Computed values

compound	case	functional	remark	core-level Ru 3d5/2 binding energy (from the Fermi level, calibrated to one measured line) [eV]	core-level Ru 3d5/2 binding-energy shift (relative to the substrate's own line) [eV]
bare Ru(0001)	surface Ru atom (bonded to 9 Ru, and to N of the adsorbate; 0.1 Å above the adsorbate-free surface's top heavy atom; one of 4 alike) beside reacted Sn(NMe2)4 (split into C6H18N3Sn (on Ru) and C2H6N (on Ru)), coverage 0.99 per nm²	PBEsol ΔSCF on r2SCAN+rVV10 geometries	its lab check passed, but had no case like this; other products may be lower	279.82	-0.17